With MS0, we obtain for Ta₂MoC₂Si [No. 107] a near-Fermi-level density of states (DOS, window half-width ≈ 0.2 eV) of 0.454 states/eV per atom.

With HISS, we obtain for V8Pd [I4/mmm] (at 3 GPa) a near-Fermi-level density of states (DOS, window half-width ≈ 0.2 eV) of 0.681 states/eV per atom.